Formula  Space group  Theory  Result
Cd4MgZnS6  P1, No. 1  HSE06 hybrid DFT  avg. distance from Zn to its 4 NNs 2.370 Å
MgZn5S2Se4  Cm, No. 8  HSE06 hybrid DFT  avg. distance from Zn to its 4 NNs 2.440 Å
MgZnS2  Cm  HSE06 hybrid DFT  avg. distance from Zn to its 4 NNs 2.370 Å
Ba2ZnHg3Al2Ge2  C2, No. 5  r2SCAN meta-GGA  avg. distance from Zn to its 4 NNs 2.647 Å; avg. distance from Hg to its 4 NNs 2.796 Å
Cd4Zn2Se5Te  Cm, No. 8  HSE06 hybrid DFT  avg. distance from Zn to its 4 NNs 2.554 Å